Calculated properties

Compound; System; Method; Remark; Result
antipolar orthorhombic (Pbca) ZrO2 with Gd on 6.25% of the cation sites, Sc on 6.25% of the cation sites and compensating vacancies on 3.12% of the O sites; stress-free, one quasi-random Zr28Gd2Sc2O62 cell; DFT (r2SCAN); "not checked against measurements; a more distorted form of the stress-free polar phase is lower"; ΔE vs. Pca2_1 -3.5 meV per formula unit
Mo(110) with a terrace F density of 3.6 per nm²; etch step *MoF + *F → MoF2(g) (the Mo is an adatom, and takes F from the terrace), 1.12 nm^2 surface supercell; r²SCAN+rVV10; "not checked against measurements; a higher saddle may lie on the way; the open-shell product is less sure"; overall activation energy with desorption included, taken as the largest climb from any state to a later one 5.09 eV
reaction Co(tmeda)* → Co(CH3N(CH2)CH2CH2N(CH3)CH3)* + H* on Si-terminated CoSi2(111); tmeda: tetramethylethylenediamine; harmonic transition-state theory on rev-vdW-DF2; this method missed its lab check on barriers; "log10 k_fwd (s⁻¹) at 200 °C 2.7; log10 k_fwd (s⁻¹) at 300 °C 4.6; log10 k_fwd (s⁻¹) at 400 °C 6.0; base-10 logarithm of the per-site reverse rate constant in s⁻¹ at 300 °C and unit coverages 4.7"
O vacancy with two H inside, in amorphous InZnO (cation ratio In:Zn = 2:1); -; DFT (r2SCAN); "a learned potential made the glass; not checked against measurements; the RPA puts such levels lower in energy"; "site-to-site standard deviation of the +2/0 thermodynamic transition level 0.10 eV; transition energy E(+2/0), standard deviation over sites, after any downhill jump in each charge state 0.14 eV"